Calculated properties

ordered Cs0.5Rb0.5NiCl3 [P-6m2] by PBE+U (remark: doubtful) → harmonic mean of the directional hole effective masses 1.569 m₀
Ti2IrCo2Al [Amm2] by PBEsol → a 3.860 angstrom, lattice parameter b 3.763 angstrom, length of lattice vector c 10.84 angstrom, calculated density 9.130 g/cm3, mean nearest-neighbour distance 2.522 angstrom, shortest nearest-neighbor distance 2.491 angstrom
Ti4HfC2N3 [Cm] by PBE → density of electronic states g(E) within roughly 0.4 eV on either side of the Fermi level 0.332 states/eV per atom
MoSSe [Cm], 2D form, 1L by rSCAN (remark: doubtful) → CBM depth below vacuum 4.1 eV